DFT results

[r2SCAN+rVV10] HfO₂(001) (monoclinic, hydroxylated, bridging OH at 7.6 nm⁻²), surface O atom (bonded to H and Hf, and to Zr of the adsorbate; 0.4 Å above the adsorbate-free surface's top heavy atom) beside reacted Zr(NMe2)4 (turned into C8H26N4Zr (with H2 from the slab, on O)), adsorbed at a surface density of 0.95 × 10¹⁴ per cm² (remark: other products may be lower): bond length O-H = 0.97 Å, bond length O-Hf = 2.11 Å, bond length O-Zr (to the adsorbate) = 2.26 Å
[r2SCAN+rVV10] (111)-oriented bixbyite Y₂O₃ with a bare surface, surface O atom (bonded to H and 3 Y; 0.2 Å above the adsorbate-free surface's top heavy atom) beside reacted HCl (split into Cl (on Y) and H (on O)), adsorbed at a surface density of 0.52 × 10¹⁴ per cm² (remark: other products may be lower): bond length O-H = 0.96 Å, shortest bond length O-Y = 2.39 Å, longest bond length O-Y = 2.42 Å
[r2SCAN+rVV10] hydroxylated monoclinic ZrO2(-111), with 4.5 bridging OH per nm², surface O atom (bonded to H and Zr; accepting an H bond from O; 0.4 Å above the adsorbate-free surface's top heavy atom) beside intact adsorbed H2O2, coverage 0.75 per nm² (remark: at best metastable, as a reacted form is lower; a bond of the surface opens): bond length O-H = 0.96 Å, bond length O-Zr = 2.10 Å, hydrogen-bond length from H to its acceptor (accepted from O) = 1.44 Å
[r2SCAN+rVV10] clean rutile TiO₂(110), surface O atom (bonded to H and 2 Ti; level with the adsorbate-free surface's top heavy atom) beside the adsorbed product of the step H2O → OH* + H* (H2O dissociates at a bond to H), adsorbed at a surface density of 0.87 × 10¹⁴ per cm² (remark: the product may have lower forms): bond length O-H = 0.96 Å, shortest bond length O-Ti = 2.01 Å, longest bond length O-Ti = 2.02 Å
[r2SCAN+rVV10] bare β-Si₃N₄ (101̄0) surface, O atom (bonded to H and C, and to Si of the surface) of intact adsorbed EtOH, adsorbed at a surface density of 0.76 × 10¹⁴ per cm² (remark: a bond of the surface opens): bond length O-H = 0.97 Å, bond length O-C = 1.51 Å, bond length O-Si (to the surface) = 1.80 Å, height above the adsorbate-free surface's top heavy atom = 2.0 Å
[r2SCAN+rVV10] hydroxylated bixbyite In2O3(111), with 3.4 bridging OH per nm², O atom (in CH4GaO; bonded to H and Ga; accepting an H bond from O) of the adsorbed product of the step O-GaMe2* + H2O → O-GaMe(OH)* + CH4 (earlier: GaMe3 binds at O-H and loses Me as CH4), coverage 0.56 per nm² (remark: the product may have lower forms): bond length O-H = 0.96 Å, bond length O-Ga = 1.86 Å, hydrogen-bond length from H to its acceptor (accepted from O) = 1.78 Å, height above the adsorbate-free surface's top heavy atom = 1.8 Å
[r2SCAN+rVV10] hydroxylated α-Al2O3(0001), with 5.1 terminal OH and 5.1 bridging OH per nm², O atom (bonded to H and C, and to Al of the surface; donating an H bond to O) of intact adsorbed MeOH, coverage 0.73 per nm² (remark: a bond of the surface opens): bond length O-H = 0.99 Å, bond length O-C = 1.45 Å, bond length O-Al (to the surface) = 1.97 Å, hydrogen-bond length from H to its acceptor (donated to O) = 1.96 Å, height above the adsorbate-free surface's top heavy atom = -0.2 Å
[r2SCAN+rVV10] bare β-Ga₂O₃ (010) surface, O atom (bonded to H and C; donating an H bond to O) of intact adsorbed acetic acid, adsorbed at a surface density of 0.73 × 10¹⁴ per cm² (remark: the surface is metastable, as it has a lower form; at best metastable, as a reacted form is lower; a bond of the surface opens): bond length O-H = 1.01 Å, bond length O-C = 1.35 Å, hydrogen-bond length from H to its acceptor (donated to O) = 1.50 Å, height above the adsorbate-free surface's top heavy atom = 1.9 Å
[r2SCAN+rVV10] hydroxylated hexagonal La2O3(0001), with 10.0 OH per nm², surface O atom (bonded to H and 2 La; accepting an H bond from O; 0.2 Å above the adsorbate-free surface's top heavy atom) beside intact adsorbed HCOOH, coverage 0.83 per nm² (remark: one of several forms of this termination; the surface is metastable, as it has a lower form; at best metastable, as a reacted form is lower; a bond of the surface opens): bond length O-H = 0.96 Å, shortest bond length O-La = 2.47 Å, longest bond length O-La = 2.63 Å, hydrogen-bond length from H to its acceptor (accepted from O) = 1.73 Å
[r2SCAN+rVV10] Si(100)-(2×1) with every dimer capped by one OH and one H, the OH groups aligned on one side of the row, surface O atom (bonded to H and Si, and to B of the adsorbate; donating an H bond to O; level with the adsorbate-free surface's top heavy atom) beside intact adsorbed BMe3, adsorbed at a surface density of 0.85 × 10¹⁴ per cm² (remark: the surface is metastable, as it has a lower form): bond length O-H = 0.97 Å, bond length O-Si = 1.71 Å, bond length O-B (to the adsorbate) = 1.76 Å, hydrogen-bond length from H to its acceptor (donated to O) = 2.11 Å
[r2SCAN+rVV10] α-cristobalite SiO2(101) with 4.9 single silanols per nm², surface O atom (bonded to H and Si, and to Mn of the adsorbate; level with the adsorbate-free surface's top heavy atom) beside the adsorbed product of the step O-H* + Mn(EtCp)2 → O-Mn(EtCp)* + EtCpH, coverage 0.61 per nm² (remark: the product may have lower forms): bond length O-H = 0.96 Å, bond length O-Si = 1.65 Å, bond length O-Mn (to the adsorbate) = 2.36 Å
[r2SCAN+rVV10] bare Cu₂O(111) surface, O atom (bonded to H and C) of intact adsorbed HCOOH, adsorbed at a surface density of 0.81 × 10¹⁴ per cm² (remark: another termination may be more stable; the surface is metastable, as it has a lower form; partly dissociated, with a bond stretched by over 18%; includes a rearrangement of the slab): bond length O-H = 1.16 Å, bond length O-C = 1.27 Å, height above the adsorbate-free surface's top heavy atom = 2.1 Å